Computed values

crystal, symmetry, case, theory, result
SnGe2, P-3m1, "+1% biaxial strain in the (0001) plane, other dimensions held", r²SCAN+SOC, calculated band gap 0.00 eV
Ga3Al5As4P4, R3m, -, DFT-PBEsol, mean electron effective mass 0.35 m_e